Simulation summary

rev-vdW-DF2 run on Si2H6* → 2 SiH3* on Cl-precovered Mo(110) (8.9 Cl/nm²), surface cell area 1.12 nm² (remark: this method missed its lab check on clean surfaces' barriers; the layer rearranges into a higher form than its reference, and a lower one may exist; only an estimate, as no saddle converged) finished: reverse activation energy relative to the separately adsorbed products = 0.83 eV, transition-state energy relative to the gas-phase reactant = 1.02 eV
RPBE//rev-vdW-DF2 run on H2* → 2 H* on EtCp/Ru(10-15) at 2.4 EtCp nm⁻², surface cell area 1.69 nm² finished: reverse activation energy relative to the separately adsorbed products = 0.79 eV, transition-state energy relative to the gas-phase reactant = 0.16 eV
r²SCAN+rVV10//rev-vdW-DF2 run on surface reaction O3_ads → O2_ads + O_ads on Rh(111) with 9.9 × 10¹⁴ cm⁻² of preadsorbed O, surface cell area 1.01 nm² (remark: the same calculation in rev-vdW-DF2 missed its lab check on clean surfaces' barriers; the layer rearranges into a higher form than its reference, and a lower one may exist; the saddle has no imaginary mode on a rigid slab; the search may have missed a lower arrangement of the layer; the slab's lower magnetic state isn't used) finished: reverse activation energy relative to the separately adsorbed products = 1.98 eV
RPBE//rev-vdW-DF2 run on dissociation of SiH4* into SiH3* and H* on the Si-terminated (112) surface of tetragonal MoSi2 precovered with 16.9 Si/nm², surface cell area 1.24 nm² (remark: the surface itself rearranges; the layer rearranges into a lower form than its reference; the layer has a lower arrangement that the search missed; counts from the reactant's rearranged layer) finished: reverse activation energy relative to the separately adsorbed products = 1.91 eV